First-principles data

r2SCAN + SOC run on rhombohedral ordered Sn0.8Ge0.2Te0.8Se0.2 (No. 160) (remark: The undoped crystal's own electrons and holes change the coefficient by 10 μV/K or more up to 10¹⁸ per cm³ at 300 K, up to 10¹⁹ at 600 K and up to 10²⁰ at 900 K, and the second set's often at heavier doping and lower temperature too. Those values, of which some even have their sign reversed, hang on the gap, and on giving electrons and holes the same relaxation time. r2SCAN usually makes a gap too narrow. HSE06 gives these bands a gap of 0.17 eV) finished: intrinsic a-axis conductivity normalised by the relaxation time τ at room temperature = 0.27 ×10¹⁸ per Ω m s, intrinsic a-axis conductivity normalised by the relaxation time τ at 600 K = 1.8 ×10¹⁸ per Ω m s, intrinsic a-axis conductivity normalised by the relaxation time τ at 900 K = 5.0 ×10¹⁸ per Ω m s